Computed values

Task: estimate the r2SCAN meta-GGA result for an In atom (neighbours O at 2.13, 2.15, 2.17, 2.18, 2.22 and 2.45 Å; nearest metal In at 3.22 Å; 4.48 Å from the defect) at an O vacancy (charge +1; the missing O was bonded to 2 In and 1 Zn; nearest metals In at 2.0 Å, In at 2.0 Å, Zn at 2.2 Å, Zn at 3.1 Å and Ga at 3.1 Å) in amorphous InGaZnO4 of low density (5.24 g/cm³) (remark: a learned potential made the glass; this form is never the stable one in HSE06).
Answer: s-orbital spin population in the atom's PAW sphere 0.003 electrons, p-electron spin moment of the atom within its PAW sphere 0.001 electrons and nd↑ − nd↓ in the atom's PAW sphere 0.001 electrons